Computed values

- AuGaS2 in Cc, (010) slab, d_slab = 16.8 Å: GGA-PBEsol electron affinity χ 4.34 eV
- TaVPd6 in P4/mmm, substitutional hafnium on the tantalum site (Hf_Ta), on 1 of 4 sublattice sites: HSE06 density of states N(E) averaged over approximately E_F ± 0.4 eV 0.147 states/eV per atom, total magnetic moment per cell 8.046 Bohr magnetons, largest atomic spin magnetic moment 2.055 Bohr magnetons
- GeSi5 in C2: HSE06 theoretical largest E_g near the Fermi energy 1.070 eV, theoretical ε(lowest unoccupied) − ε(highest occupied) 1.070 eV
- BaSrCa2Cu2N2 in Amm2: GGA-PBEsol transverse acoustic velocity v_T in polycrystalline form 2.475 km/s, Debye temperature (elastic) 293.9 K